First-principles data

| Formula | Symmetry | Method | Sn-site bond length averaged over the 4 nearest neighbours [Å] |
|---|---|---|---|
| ordered SnZnSe1.5Te0.5 | Cm | r²SCAN | 3.027 |
| BaZnSn | C2/m | GGA-PBEsol | 2.927 |